Calculated properties

C3N6Y2 in P-1, no. 2, Ir replacing Y (Ir_{Y}), 1 out of 6 | HSE06 (remark: doubtful: it includes the strain energy of another functional's geometry) | substitution energy E_sub 8.48 eV
Au4BiInSb2 in I4/mmm, no. 139, As replacing Bi (As_{Bi}), 1 out of 4 | r2SCAN+SOC | substitution energy E_sub 0.06 eV